Task: estimate the LAK result for Al4NP2Sb in P-4m2 (remark: doubtful: it includes the strain energy of another functional's geometry).
Answer: formation energy from the elements -0.49 eV per atom

Task: estimate the MS2 result for Mo6PbS8 in R-3 (remark: doubtful: it includes the strain energy of another functional's geometry).
Answer: formation energy from the elements -0.71 eV per atom

Q: What does MS2 give for Cs3NbAl2C3 in P-62m (remark: doubtful: it includes the strain energy of another functional's geometry)?
A: The formation energy from the elements is 0.52 eV per atom.

Task: estimate the MACE-MPA-0 (machine-learned potential) result for ordered W0.5Mo0.5SeTe in P-6m2 (remark: doubtful: it includes the strain energy of another functional's geometry).
Answer: formation energy from the elements -0.39 eV per atom